First-principles data

Hf6CoSe2 (P31m) | DFT-r2SCAN | near-Fermi-level density of states (DOS, window half-width ≈ 0.4 eV) 0.544 states/eV per atom
fluorite-type PtSn2, Fe_Pt, 1-in-8 replacement | HSE03 (remark: doubtful) | near-Fermi-level density of states (DOS, window half-width ≈ 0.4 eV) 0.249 states/eV per atom
Mg3Zn8Al (Cm, no. 8), neutral Al_Mg (next to 1 Al, 3 Mg and 12 Zn), 36-atom supercell | OFR2 | near-Fermi-level density of states (DOS, window half-width ≈ 0.4 eV) 0.297 states/eV per atom
Y3Ni8Ga (Cm, no. 8), neutral V_Y (next to 3 Ga, 12 Ni and 1 Y), 36-atom supercell | HISS | near-Fermi-level density of states (DOS, window half-width ≈ 0.4 eV) 0.446 states/eV per atom